Calculated properties

BaWS4 (I41/a) by r²SCAN => cell volume per atom 28.9 Å³ per atom